Relaxed structures from a DFT study of the gas-phase protolysis NbI5 + CH3CH(CH3)OH → Nb(CH3CH(CH3)O)I4 + HI

They can include metastable forms and fragments. Learned potentials proposed many of the starting structures.

A free molecule (3 C, 7 H, 4 I, 1 Nb and 1 O atoms, singlet), relaxed in ωB97X-D3(BJ):
16
pbc="F F F"
Nb 0.515 -2.037 -0.98
C -0.555 1.81 -0.531
H -0.472 2.831 -0.129
H -1.622 1.554 -0.625
H -0.099 1.79 -1.532
C 0.148 0.833 0.398
H 1.227 1.064 0.45
C -0.445 0.759 1.796
H 0.083 0.009 2.403
H -0.354 1.738 2.291
H -1.511 0.487 1.749
O 0.078 -0.467 -0.185
I 1.535 -4.211 -2.16
I 3.002 -1.145 -0.813
I -0.543 -3.469 0.924
I -0.987 -1.545 -3.057

The reactants' complex (3 C, 8 H, 5 I, 1 Nb and 1 O atoms, singlet), relaxed in ωB97X-D3(BJ):
18
pbc="F F F"
Nb 1.626 -1.362 1.338
I -0.408 -2.998 0.776
I 3.376 0.634 1.483
I 2.704 -2.054 -1.027
I 2.919 -2.995 2.83
I 0.116 -0.181 3.172
C -1.25 -0.065 -1.663
H -2.325 0.104 -1.828
H -0.699 0.472 -2.454
H -1.046 -1.142 -1.756
C -0.851 0.44 -0.287
H -1.381 -0.127 0.49
C -1.06 1.93 -0.082
H -0.72 2.23 0.92
H -2.128 2.177 -0.18
H -0.501 2.513 -0.833
O 0.553 0.127 -0.051
H 1.075 0.297 -0.847
